Relaxed structures from a DFT study of these cases, among others:
- the reaction O(surface) + 2 HBr(g) → 2 Br(surface) + H2O(g) on initially bare wurtzite ZnO(10-10), after replacing 0.7 O per nm² by 2 Br each
- the reaction O(surface) + Br2(g) → 2 Br(surface) + 1/2 O2(g) on initially bare wurtzite ZnO(10-10), after replacing 0.7 O per nm² by 2 Br each
- the removal of one surface atom as ZnBr2(g) on initially bare wurtzite ZnO(10-10), after replacing 0.7 O per nm² by 2 Br each
- the reaction O(surface) + 2 HBr(g) → 2 Br(surface) + H2O(g) on initially bare wurtzite ZnO(10-10), after replacing 1.5 O per nm² by 2 Br each
- the reaction O(surface) + Br2(g) → 2 Br(surface) + 1/2 O2(g) on initially bare wurtzite ZnO(10-10), after replacing 1.5 O per nm² by 2 Br each
- the removal of one surface atom as ZnBr2(g) on initially bare wurtzite ZnO(10-10), after replacing 1.5 O per nm² by 2 Br each
- the reaction O(surface) + 2 HBr(g) → 2 Br(surface) + H2O(g) on initially bare wurtzite ZnO(10-10), after replacing 3.0 O per nm² by 2 Br each
- the reaction O(surface) + Br2(g) → 2 Br(surface) + 1/2 O2(g) on initially bare wurtzite ZnO(10-10), after replacing 3.0 O per nm² by 2 Br each

They can include metastable forms and reference structures, such as a clean host or a free molecule. Learned potentials proposed many of the starting structures, and made any amorphous part.

The surface at one coverage (Br16O56Zn64), relaxed in r2SCAN+rVV10 with the first 64 atoms held:
136
Lattice="12.9027 0 0 0 10.3924 0 0 0 29" pbc="T T F"
O 1.611 1.972 2
O 4.837 1.972 2
O 8.062 1.972 2
O 11.288 1.972 2
O 1.611 7.168 2
O 4.837 7.168 2
O 8.062 7.168 2
O 11.288 7.168 2
Zn 1.607 0.163 2.344
Zn 4.833 0.163 2.344
Zn 8.059 0.163 2.344
Zn 11.284 0.163 2.344
Zn 1.607 5.359 2.344
Zn 4.833 5.359 2.344
Zn 8.059 5.359 2.344
Zn 11.284 5.359 2.344
Zn 3.224 2.578 2.815
Zn 6.45 2.578 2.815
Zn 9.675 2.578 2.815
Zn 12.901 2.578 2.815
Zn 3.224 7.774 2.815
Zn 6.45 7.774 2.815
Zn 9.675 7.774 2.815
Zn 12.901 7.774 2.815
O 3.22 4.541 2.964
O 6.446 4.541 2.964
O 9.671 4.541 2.964
O 12.897 4.541 2.964
O 3.22 9.737 2.964
O 6.446 9.737 2.964
O 9.671 9.737 2.964
O 12.897 9.737 2.964
O 0.003 1.941 4.765
O 3.228 1.941 4.765
O 6.454 1.941 4.765
O 9.68 1.941 4.765
O 0.003 7.137 4.765
O 3.228 7.137 4.765
O 6.454 7.137 4.765
O 9.68 7.137 4.765
Zn -0.001 5.179 4.878
Zn 3.225 5.179 4.878
Zn 6.45 5.179 4.878
Zn 9.676 5.179 4.878
Zn -0.001 10.376 4.878
Zn 3.225 10.376 4.878
Zn 6.45 10.376 4.878
Zn 9.676 10.376 4.878
Zn 1.616 2.556 5.675
Zn 4.841 2.556 5.675
Zn 8.067 2.556 5.675
Zn 11.293 2.556 5.675
Zn 1.616 7.752 5.675
Zn 4.841 7.752 5.675
Zn 8.067 7.752 5.675
Zn 11.293 7.752 5.675
O 1.612 4.53 5.758
O 4.838 4.53 5.758
O 8.064 4.53 5.758
O 11.289 4.53 5.758
O 1.612 9.726 5.758
O 4.838 9.726 5.758
O 8.064 9.726 5.758
O 11.289 9.726 5.758
O 1.585 1.916 7.53
O 4.869 1.916 7.53
O 8.037 1.916 7.53
O 11.32 1.916 7.53
Zn 1.59 5.187 7.61
Zn 4.862 5.187 7.61
Zn 8.041 5.187 7.61
Zn 11.313 5.187 7.61
O 1.625 7.136 7.561
O 4.829 7.136 7.561
O 8.076 7.136 7.561
O 11.28 7.136 7.561
Zn 1.621 10.328 7.66
Zn 4.831 10.328 7.66
Zn 8.073 10.328 7.66
Zn 11.283 10.328 7.66
Zn 3.227 2.592 8.326
Zn 9.678 2.592 8.326
Zn 0.002 2.512 8.515
Zn 6.453 2.512 8.515
O 3.226 4.576 8.526
O 9.678 4.576 8.526
Zn 0.001 7.745 8.489
Zn 6.453 7.745 8.489
O 0.001 4.502 8.562
O 6.452 4.502 8.562
Zn 3.227 7.696 8.573
Zn 9.678 7.696 8.573
O 0.001 9.717 8.592
O 3.226 9.668 8.576
O 6.452 9.717 8.592
O 9.678 9.668 8.576
O 0.001 7.083 10.303
O 6.452 7.083 10.303
Zn 0.001 5.128 10.389
Zn 3.226 5.125 10.374
Zn 6.452 5.128 10.389
Zn 9.677 5.125 10.374
O 3.227 7.109 10.461
O 9.678 7.11 10.461
Zn 3.226 10.019 10.523
Zn 9.678 10.019 10.523
Br 3.226 2.027 10.583
Br 9.678 2.027 10.583
Zn 0.001 10.006 10.551
Zn 6.452 10.007 10.551
Br 0.001 1.991 10.861
Br 6.452 1.992 10.861
Zn 1.56 7.503 11.524
Zn 4.893 7.504 11.524
Zn 8.012 7.504 11.524
Zn 11.344 7.503 11.523
O 1.627 9.491 11.496
O 4.826 9.491 11.496
O 8.078 9.491 11.496
O 11.277 9.491 11.496
Br 1.63 4.742 12.124
Br 4.823 4.742 12.124
Br 8.081 4.742 12.125
Br 11.274 4.742 12.124
Zn 1.716 10.039 13.384
Zn 4.737 10.038 13.384
Zn 8.167 10.039 13.384
Zn 11.189 10.037 13.384
Br 0 7.474 13.505
Br 6.452 7.474 13.504
Br 3.226 1.535 13.825
Br 9.679 1.535 13.825
Br 3.226 8.273 14.242
Br 9.677 8.274 14.243
Br 0.001 0.437 14.83
Br 6.452 0.438 14.829
